Calculated properties

Calculations on Cs3LaNb2O8 in P-3m1 with r2SCAN yield a mean Bader effective charge Q$_B$ of Cs of 0.86 e, a mean Bader effective charge Q$_B$ of La of 2.23 e, a mean Bader effective charge Q$_B$ of Nb of 2.63 e and a mean Bader effective charge Q$_B$ of O of -1.26 e.
Calculations on Mn5(AsO4)3Cl in P63/m with r2SCAN+U yield a mean Bader effective charge Q$_B$ of Mn of 1.59 e, a mean Bader effective charge Q$_B$ of As of 2.80 e, a mean Bader effective charge Q$_B$ of O of -1.30 e and a mean Bader effective charge Q$_B$ of Cl of -0.75 e.